{"formula": "NbSiSb", "sg": "No. 129", "xc": "r²SCAN", "ρ(300 K) for 8 nm × 8 nm wire from r2SCAN [micro-ohm cm]": 68.8}
{"formula": "YAlSi", "sg": "No. 63", "xc": "r²SCAN", "ρ(300 K) for 8 nm × 8 nm wire from r2SCAN [micro-ohm cm]": 25.6}
{"formula": "BaAl3Si", "sg": "No. 107", "xc": "r²SCAN", "ρ(300 K) for 8 nm × 8 nm wire from r2SCAN [micro-ohm cm]": 36.8}
{"formula": "NbGaGe", "sg": "Fdd2", "xc": "r²SCAN", "ρ(300 K) for 8 nm × 8 nm wire from r2SCAN [micro-ohm cm]": 37.1}
{"formula": "SrCuAsN", "sg": "P4/nmm", "xc": "r²SCAN", "ρ(300 K) for 8 nm × 8 nm wire from r2SCAN [micro-ohm cm]": 25.9}
{"formula": "Mg2Pd5Zn3", "sg": "No. 47", "xc": "r²SCAN", "ρ(300 K) for 8 nm × 8 nm wire from r2SCAN [micro-ohm cm]": 11.5}
{"formula": "TiMoS2", "sg": "No. 187", "xc": "r²SCAN", "ρ(300 K) for 8 nm × 8 nm wire from r2SCAN [micro-ohm cm]": 34.6}
{"formula": "LiNiAl2", "sg": "Fm-3m", "xc": "r²SCAN", "ρ(300 K) for 8 nm × 8 nm wire from r2SCAN [micro-ohm cm]": 14.0}
{"formula": "NaCo2As2", "sg": "I4/mmm", "xc": "r²SCAN", "ρ(300 K) for 8 nm × 8 nm wire from r2SCAN [micro-ohm cm]": 45.7}
{"formula": "HfReBeB", "sg": "Amm2", "xc": "r²SCAN", "ρ(300 K) for 8 nm × 8 nm wire from r2SCAN [micro-ohm cm]": 59.3}
{"formula": "LiMgPtAl", "sg": "No. 216", "xc": "r²SCAN", "ρ(300 K) for 8 nm × 8 nm wire from r2SCAN [micro-ohm cm]": 17.9}
{"formula": "CaNiGa2", "sg": "No. 63", "xc": "r²SCAN", "ρ(300 K) for 8 nm × 8 nm wire from r2SCAN [micro-ohm cm]": 22.8}
{"formula": "cubic perovskite CaPdH3", "xc": "r²SCAN", "ρ(300 K) for 8 nm × 8 nm wire from r2SCAN [micro-ohm cm]": 8.5}
{"formula": "LaB6", "sg": "No. 221", "xc": "r²SCAN", "ρ(300 K) for 8 nm × 8 nm wire from r2SCAN [micro-ohm cm]": 29.8}
{"formula": "Ti4C3N", "sg": "No. 221", "xc": "r²SCAN", "ρ(300 K) for 8 nm × 8 nm wire from r2SCAN [micro-ohm cm]": 25.6}
{"formula": "TiNiBe4", "sg": "No. 187", "xc": "r²SCAN", "ρ(300 K) for 8 nm × 8 nm wire from r2SCAN [micro-ohm cm]": 22.4}
{"formula": "LiMg2Ga", "sg": "No. 225", "xc": "r²SCAN", "ρ(300 K) for 8 nm × 8 nm wire from r2SCAN [micro-ohm cm]": 58.3}
{"formula": "MgIrSb", "sg": "No. 216", "xc": "r²SCAN", "ρ(300 K) for 8 nm × 8 nm wire from r2SCAN [micro-ohm cm]": 27.8}
{"formula": "YMgHgIn", "sg": "No. 216", "xc": "r²SCAN", "ρ(300 K) for 8 nm × 8 nm wire from r2SCAN [micro-ohm cm]": 46.1}
{"formula": "Pd5InSi", "sg": "No. 123", "xc": "r²SCAN", "ρ(300 K) for 8 nm × 8 nm wire from r2SCAN [micro-ohm cm]": 20.4}
{"formula": "Y4P3Se", "sg": "No. 221", "xc": "r²SCAN", "ρ(300 K) for 8 nm × 8 nm wire from r2SCAN [micro-ohm cm]": 38.4, "phonon-limited mass resistivity at 300 K [μΩ cm g/cm³]": 84.1}
{"formula": "Co2NiSi6", "sg": "No. 164", "xc": "r²SCAN", "ρ(300 K) for 8 nm × 8 nm wire from r2SCAN [micro-ohm cm]": 21.5}
{"formula": "WAl5", "sg": "No. 167", "xc": "r²SCAN", "ρ(300 K) for 8 nm × 8 nm wire from r2SCAN [micro-ohm cm]": 45.0}
{"formula": "Lu2IrH2", "sg": "No. 139", "xc": "r²SCAN", "ρ(300 K) for 8 nm × 8 nm wire from r2SCAN [micro-ohm cm]": 26.5}
{"formula": "Zr2SiSb3", "sg": "No. 115", "xc": "r²SCAN", "ρ(300 K) for 8 nm × 8 nm wire from r2SCAN [micro-ohm cm]": 46.8}
{"formula": "CoNiBeSi2", "sg": "No. 156", "xc": "r²SCAN", "ρ(300 K) for 8 nm × 8 nm wire from r2SCAN [micro-ohm cm]": 19.6}
{"formula": "PdH", "sg": "F-43m", "xc": "r²SCAN", "ρ(300 K) for 8 nm × 8 nm wire from r2SCAN [micro-ohm cm]": 19.7}
{"formula": "Rb2Au2Cd", "sg": "Immm", "xc": "r²SCAN", "ρ(300 K) for 8 nm × 8 nm wire from r2SCAN [micro-ohm cm]": 21.0}
{"formula": "LuZn2Al", "sg": "No. 225", "xc": "r²SCAN", "ρ(300 K) for 8 nm × 8 nm wire from r2SCAN [micro-ohm cm]": 35.8}
{"formula": "RbNi2P2", "sg": "I4/mmm", "xc": "r²SCAN", "ρ(300 K) for 8 nm × 8 nm wire from r2SCAN [micro-ohm cm]": 28.2}
{"formula": "MgZnSn", "sg": "No. 216", "xc": "r²SCAN", "ρ(300 K) for 8 nm × 8 nm wire from r2SCAN [micro-ohm cm]": 37.2}
{"formula": "Li2PdSi", "sg": "No. 216", "xc": "r²SCAN", "ρ(300 K) for 8 nm × 8 nm wire from r2SCAN [micro-ohm cm]": 19.0}